Computed values

Ca2ScPd4Sn3 (space group P-4m2)
functional: r2SCAN meta-GGA
states at Fermi level with spin-orbit coupling: 0.46 per eV per atom

Ba5SrAs4 (space group Immm)
functional: r2SCAN+rVV10
states at the Fermi level per eV per atom of its element (Ba 5d): 0.005
states at the Fermi level per eV per atom of its element (Sr 4d): 0.003
states at the Fermi level per eV per atom of its element (As 4s): 0.001
states at the Fermi level per eV per atom of its element (As 4p): 0.037

RuRh3 (space group P4/mmm)
functional: r2SCAN meta-GGA
unscreened plasma energy of free electrons: 8.97 eV
least unscreened plasma energy over polarisations: 8.51 eV
lowest plasmon: 9.38 eV
plasmonic quality −ε1/ε2 at 633 nm: 0.95
sunlight absorbed by an opaque piece: 17 %
daylight through a 10 nm film: 9 %

Nb6InSn (space group Pm-3)
functional: r2SCAN meta-GGA
states at the Fermi level: 1.49 per eV per atom

La4GeBiS2 (space group P2/m)
functional: r2SCAN+rVV10
interband ε2 (0.5 eV): 2.2
interband ε2 (0.75 eV): 2.6
interband ε2 (1 eV): 5.6
interband ε2 (1.25 eV): 8.5
interband ε2 (1.5 eV): 9.8
interband ε2 (2 eV): 6.7

NaSr4Sb3O12 (space group P21/c)
functional: r2SCAN meta-GGA
electrons per atom (filled shells, Sb 5s): 0.7
band centre from the valence band top (filled shells, Sb 5s): -7.58 eV
electrons per atom (filled shells, Sb 5p): 1.1
band centre from the valence band top (filled shells, Sb 5p): -4.21 eV
electrons per atom (filled shells, O 2p): 5.2
band centre from the valence band top (filled shells, O 2p): -1.72 eV

K3La(BO3)2 (space group Pnnm)
functional: r2SCAN shifted to the HSE06 gap
refractive index at 589 nm (along a): 1.62
refractive index at 589 nm (along b): 1.66
refractive index at 589 nm (along c): 1.66

Ba2Ca2BiAsO (space group I4mm)
functional: r2SCAN+rVV10 shifted to the HSE06 gap
refractive index at 589 nm (across c): 3.11
refractive index at 589 nm (along c): 3.18

HgPuV2O8 (space group C2/m)
functional: r2SCAN meta-GGA
hole mass (along [10−1]): 12 m_e
hole mass (at 9° from [101]): 17 m_e
hole mass (along b): 29 m_e

Ta2Te3 (space group P21/m)
functional: r2SCAN+rVV10
permittivity at 633 nm (ε1): 6.9
permittivity at 633 nm (ε2): 10

Ba3CaO4 (space group Amm2)
functional: r2SCAN meta-GGA
mean Bader basin volume (Ba): 24.5 Å³
mean Bader basin volume (Ca): 14.6 Å³
mean Bader basin volume (O): 18.1 Å³

Ac2ZnCrO6 (space group P4/mmm)
functional: r2SCAN+U
electrons per atom (filled shells, Zn 3d): 9.9
band centre from the valence band top (filled shells, Zn 3d): -4.90 eV
electrons per atom (filled shells, Cr 3d): 3.9
band centre from the valence band top (filled shells, Cr 3d): -3.57 eV
electrons per atom (filled shells, Ac 6d): 1.0
band centre from the valence band top (filled shells, Ac 6d): -3.55 eV

CsYGeSe3 (space group P21/m)
functional: r2SCAN+rVV10
distance to the next valence band: 0.40 eV

SnI4 (space group P-43m)
functional: r2SCAN+rVV10
field gradient Vzz (Sn): 0.00 ×10²¹ V/m²
field gradient Vzz (I): 85.7 ×10²¹ V/m²
field gradient's asymmetry (I): 0.00
quadrupole coupling size (I): 1426 MHz
highest NQR line (I): 428 MHz

CuGeIrS4 (space group Imma)
functional: r2SCAN shifted to the HSE06 gap
refractive index at 589 nm (along a): 3.63
refractive index at 589 nm (along b): 3.91
refractive index at 589 nm (along c): 3.71

HfMn6Co6 (space group Immm)
functional: r2SCAN meta-GGA
nearest neighbours (Co–Co): 2.40 Å
nearest neighbours (Mn–Co): 2.51 Å
nearest neighbours (Hf–Mn): 2.84 Å

LaRu2B6 (space group Immm)
functional: r2SCAN meta-GGA
mean interband ε2 from 800 to 2500 nm: 32

LaMgSi2 (space group I41/amd)
functional: r2SCAN meta-GGA
nearest neighbours (Si–Si): 2.33 Å
nearest neighbours (Mg–Si): 2.80 Å
nearest neighbours (La–Si): 3.16 Å

NiMn2Se3 (space group P21/m)
functional: r2SCAN+rVV10
nearest neighbours (Ni–Se): 2.36 Å
nearest neighbours (Mn–Se): 2.45 Å

Ba2Pd2In (space group C2/c)
functional: r2SCAN meta-GGA
elastic constant (C44): 18.7 GPa
elastic constant (C55): 20.6 GPa
elastic constant (C66): 17.3 GPa
elastic constant (C15): -3.7 GPa
elastic constant (C25): 2.7 GPa
elastic constant (C35): -0.7 GPa

C2H7O8P2Yb (space group P-1)
functional: r2SCAN+rVV10
electron density of states mass: 19 m_e
effective density of conduction states at 300 K: 2.1e+21 per cm³
distance to the next conduction band of its spin: 0.04 eV
distance to the conduction bottom of the other spin: 4.88 eV
hole mass: 4.7 m_e
hole mass within layers: 5.3 m_e

Lu2MnSe4 spinel
functional: r2SCAN+rVV10
distance to the next valence band of its spin: 0.00 eV

Ba2ZnSi (space group Amm2)
functional: r2SCAN meta-GGA
interband ε2 (3 eV): 9.9
interband ε2 (5 eV): 4.7

tetragonal perovskite SrZrO3
functional: r2SCAN meta-GGA
distance to the next valence band: 0.00 eV

Cs2HgMnBr6 (space group Fm-3m)
functional: r2SCAN+U+rVV10 shifted to the HSE06 gap
direct absorption at 589 nm: 0.97 per μm
efficiency of an ideal solar cell 0.5 μm thick by direct absorption: 8.5 %

C12H12N2O5 (space group P-1)
functional: r2SCAN+rVV10
nearest neighbours (H–O): 1.03 Å
nearest neighbours (C–H): 1.08 Å
nearest neighbours (O–N): 1.23 Å
nearest neighbours (C–O): 1.33 Å
nearest neighbours (C–C): 1.37 Å

Rb6Au2OF (space group R-3m)
functional: r2SCAN+rVV10
permittivity at 633 nm (ε1): 2.1
permittivity at 633 nm (ε2): 1.1

Ti6Mn5Ir (space group Immm)
functional: r2SCAN+SOC
orbital moments (spins along b, Ir): 0.026 μB
orbital moments (spins along a, Ir): 0.024 μB

Li3Sc2VO6 (space group P-1)
functional: r2SCAN+U
mean Bader charge (Li): 0.90 e
mean Bader charge (Sc): 2.03 e
mean Bader charge (V): 1.88 e
mean Bader charge (O): -1.44 e

Ba2Au5Ga4 (space group Fmmm)
functional: r2SCAN meta-GGA
interband ε2 (0.5 eV): 78
interband ε2 (0.75 eV): 47
interband ε2 (1 eV): 32
interband ε2 (1.25 eV): 25
interband ε2 (1.5 eV): 19
interband ε2 (2 eV): 15

HfS2 (space group P21/m)
functional: r2SCAN shifted to the HSE06 gap
refractive index at 589 nm (at 8° from a): 3.09
refractive index at 589 nm (along b): 3.13
refractive index at 589 nm (nearly perpendicular to the ab plane): 3.44
experiment: HfS2 (P-3m1): refractive index = 2.49

Dy2Te4O11 (space group C2/c)
functional: r2SCAN meta-GGA
elastic constant (C46): -13.5 GPa